## MoO3 (R3), gap: G0W0
derived from HSE06, and from the Bethe-Salpeter equation (on r2SCAN's bands, from G0W0's gap), with any spin-orbit correction results
lowest bright exciton energy (incl. any SOC shift): 3.54 eV

## SrO2 (Pa-3), gap: G0W0
derived from HSE06, and from the Bethe-Salpeter equation (on r2SCAN's bands, from G0W0's gap), with any spin-orbit correction results
lowest bright exciton energy (incl. any SOC shift): 4.08 eV

## NaDy<sub>2</sub>NbO<sub>6</sub> (No. 14), gap: G0W0
derived from HSE06, and from the Bethe-Salpeter equation (on r2SCAN's bands, from G0W0's gap), with any spin-orbit correction results
lowest bright exciton energy (incl. any SOC shift): 4.80 eV

## Ca<sub>2</sub>Al<sub>3</sub>O<sub>6</sub> (No. 217), gap: G0W0
the Bethe-Salpeter equation (on r2SCAN's bands, from G0W0's gap), with any spin-orbit correction results
lowest bright exciton energy (incl. any SOC shift): 2.06 eV

## AsPO<sub>4</sub> (No. 146), gap: G0W0
derived from HSE06, and from the Bethe-Salpeter equation (on r2SCAN's bands, from G0W0's gap), with any spin-orbit correction results
lowest bright exciton energy (incl. any SOC shift): 6.03 eV

## Rb<sub>2</sub>Er(SeO<sub>3</sub>)F<sub>3</sub> (No. 160), gap: G0W0
derived from HSE06, and from the Bethe-Salpeter equation (on r2SCAN's bands, from G0W0's gap), with any spin-orbit correction results
lowest bright exciton energy (incl. any SOC shift): 6.31 eV

## Na<sub>3</sub>TlF<sub>6</sub> (No. 159), gap: G0W0
derived from HSE06, and from the Bethe-Salpeter equation (on r2SCAN's bands, from G0W0's gap), with any spin-orbit correction results
lowest bright exciton energy (incl. any SOC shift): 5.58 eV

## double perovskite Nd<sub>2</sub>MgTiO<sub>6</sub>
derived from HSE06, and from the Bethe-Salpeter equation (on r2SCAN's bands, from G0W0's gap), with any spin-orbit correction results
lowest bright exciton energy (incl. any SOC shift): 4.70 eV

## BaWS<sub>4</sub> (No. 88)
derived from HSE06, and from the Bethe-Salpeter equation (on r2SCAN's bands, from G0W0's gap), with any spin-orbit correction results
lowest bright exciton energy (incl. any SOC shift): 2.42 eV

## K<sub>2</sub>MgNb<sub>4</sub>O<sub>8</sub> (No. 166), gap: G0W0
the Bethe-Salpeter equation (on r2SCAN's bands, from G0W0's gap), with any spin-orbit correction results
lowest bright exciton energy (incl. any SOC shift): 2.28 eV

## Sr<sub>3</sub>In<sub>2</sub>O<sub>6</sub> (No. 139), gap: G0W0
the Bethe-Salpeter equation (on r2SCAN's bands, from G0W0's gap), with any spin-orbit correction results
lowest bright exciton energy (incl. any SOC shift): 3.35 eV

## Ca<sub>3</sub>Zr<sub>2</sub>O<sub>7</sub> (No. 63)
derived from HSE06, and from the Bethe-Salpeter equation (on r2SCAN's bands, from G0W0's gap), with any spin-orbit correction results
lowest bright exciton energy (incl. any SOC shift): 5.55 eV